Simulation summary

| Crystal | Space group | Case | Theory | Remark | Specific surface energy [J m-2] |
|---|---|---|---|---|---|
| monoclinic Ni8Co3 | No. 12 | (010) slab | r2SCAN | - | 2.55 |
| orthorhombic Sc4YO | No. 63 | (100) slab | r2SCAN | - | 1.05 |
| cubic trivanadium silicide | - | (110) slab | PBEsol | - | 2.87 |
| orthorhombic POBr3 (phosphorus oxybromide) | No. 62 | (201) slab | r2SCAN+rVV10 | - | 0.14 |
| monoclinic Cu2SiS3 | No. 14 | (011) slab | r2SCAN | - | 0.37 |
| hexagonal Al5Ta | No. 182 | (11-20) slab | r2SCAN+rVV10 | - | 1.59 |
| tetragonal TlICl4 | No. 140 | (112) slab | r2SCAN | - | 0.10 |
| tetragonal HgAg2GeSe4 | No. 82 | (101) slab | r2SCAN | - | 0.24 |
| monoclinic ZnS2C2N2 | No. 12 | (11-2) slab | r2SCAN | perhaps lowered by a distortion | 0.04 |
| Ti10Ga3As3 | P-62m | (10-12) surface | r2SCAN | - | 1.84 |
| triclinic Na4TiO4 (sodium orthotitanate) | No. 2 | (011) slab | r2SCAN | - | 0.55 |
| Hf3GeO8 | I-42m | (112) surface | r2SCAN+rVV10 | - | 1.79 |
| MgGaAlTe4 | I-4 | (101) surface | r2SCAN | may be polar | 0.38 |
| Mn5As4 | Cmc21 | (110) surface | r2SCAN | - | 0.91 |
| SmNbB4 | P6/mmm | (11-24) surface | r2SCAN | - | 2.46 |
| tetragonal FeOF (iron oxyfluoride) | No. 84 | (310) slab | r2SCAN+U | - | 0.56 |
| TiV2Cr | Immm | (010) surface | r2SCAN | - | 2.33 |
| tetragonal HfScSb | No. 139 | (001) slab | r2SCAN | - | 0.86 |
| orthorhombic SnIn4Ca3 | No. 63 | (114) slab | r2SCAN+rVV10 | - | 0.74 |
| C54-titanium disilicide | - | (010) slab | PBEsol | - | 2.19 |
| V4AlC3 MAX phase | P63/mmc | (10-11) surface | r2SCAN | - | 2.39 |
| rhombohedral CsKCl2O8 | No. 166 | (10-17) slab | r2SCAN | - | 0.16 |
| rhombohedral Pt6Fe7 | No. 166 | (01-12) slab | r2SCAN | - | 2.01 |
| rutile tin dioxide | - | (110) slab | r2SCAN | - | 1.35 |
| orthorhombic ThBa3Se7 | No. 44 | (100) slab | r2SCAN+rVV10 | - | 0.50 |
| Sc3P2S | Immm | (105) surface | r2SCAN | - | 0.99 |
| hexagonal NbBaS3 | No. 194 | (11-20) slab | r2SCAN | - | 0.35 |
| orthorhombic Mg2SeS | No. 33 | (100) slab | r2SCAN | - | 0.56 |
| monoclinic Nd2PbSi2Se8 | No. 9 | (31-1) slab | r2SCAN+rVV10 | - | 0.43 |
| monoclinic Fe5B2 | No. 15 | (201) slab | r2SCAN+rVV10 | - | 3.10 |
| Zr8C4N3 | C2/m | (010) surface | r2SCAN | - | 1.71 |
| monoclinic Pt2Ca2Ge | No. 15 | (11-1) slab | r2SCAN | - | 0.94 |